Q: What does HSE06+D3(BJ) give for ZrTaSnS₆ (Cm) (+1% biaxial strain in the (001) plane)?
A: The density of states within about 0.2 eV of the Fermi level is 0.171 states/eV per atom.

Q: What does PBEsol give for MgIn2N (P63/mmc) (remark: doubtful)?
A: The density of states within about 0.2 eV of the Fermi level is 0.230 states/eV per atom.